ZnBeSe2 in I-42d, #122 by HSE06 → computed smallest direct gap 3.61 eV, computed band gap with SOC 3.47 eV